DFT results

Crystal	Space group	Functional	Result	measured
Li3Si	Fm-3m, no. 225	PBE	theoretical density 1.40 g cm⁻³; cohesive energy 2.56 eV/atom; N(EF) 0.34 per eV per atom	-
Fe7TiO12	C2/m	r²SCAN+U	theoretical density 4.85 g cm⁻³; signed distance to the hull of all other phases (positive above) 37 meV per atom	-
Li2ZrSiO5	P4/nmm, no. 129	r²SCAN	theoretical density 3.60 g cm⁻³; signed distance to the hull of all other phases (positive above) 57 meV per atom; cohesive energy 6.09 eV/atom	-
Sc16Ge7Si6	P2/m, no. 10	r²SCAN	theoretical density 4.03 g cm⁻³; signed distance to the hull of all other phases (positive above) 188 meV per atom; cohesive energy 4.84 eV/atom; N(EF) 0.72 per eV per atom	-
CoZr2NbS6	P6322	r²SCAN	theoretical density 4.62 g cm⁻³; signed distance to the hull of all other phases (positive above) 96 meV per atom; cohesive energy 5.41 eV/atom; N(EF) 0.11 per eV per atom	-
K3AuGe4	Pmmn	r²SCAN+rVV10	theoretical density 4.24 g cm⁻³; signed distance to the hull of all other phases (positive above) -47 meV per atom; cohesive energy 3.15 eV/atom	-
Li2CuO2	Immm, no. 71	r²SCAN	theoretical density 3.75 g cm⁻³; cohesive energy 4.10 eV/atom	density 3.68 g/cm³ (single crystal, X-ray diffraction)
AgSe5	C2, no. 5	r²SCAN	theoretical density 5.01 g cm⁻³; signed distance to the hull of all other phases (positive above) 58 meV per atom; cohesive energy 2.57 eV/atom	-